Computed values

DFT-r2SCAN run on Cd4SSe2Te (space group I-42m) finished: ΔH_f = -0.71 eV per atom
DFT-PBEsol run on Cs2YScS4 (space group No. 164) finished: ΔH_f = -1.82 eV per atom
DFT-PBEsol run on Ga4Y3N7 (space group No. 160) finished: ΔH_f = -0.75 eV per atom
DFT-r2SCAN run on Pb4Hf3RuO12 (space group No. 123) finished: ΔH_f = -2.38 eV per atom
MACE-MPA-0 (machine-learned potential) run on Mg3HfTi2Ni6 (space group No. 65) finished: ΔH_f = -0.35 eV per atom
rev-vdW-DF2 run on HfTiCSi (space group No. 160) (remark: doubtful: it includes the strain energy of another functional's geometry) finished: ΔH_f = -0.78 eV per atom
r2SCAN+SOC run on Au2CuIn (space group P4/mmm) (remark: doubtful: it includes the strain energy of another functional's geometry) finished: ΔH_f = -0.09 eV per atom
DFT-PBEsol run on ordered PbZnS0.5Se1.5 (space group No. 160) finished: ΔH_f = -0.45 eV per atom